Calculations on a (110) film of MgSbSe2Br (about 11 Å thick (on the ordered crystal's own axes)) with mBEEF yield a conduction band minimum below the vacuum level of 4.30 eV.

With r2SCAN+rVV10, we obtain for a (10-11)-oriented BaBi$_{2}$O$_{6}$ surface [P-31m, no. 162] (11.1 Å film) a conduction band minimum below the vacuum level of 5.48 eV.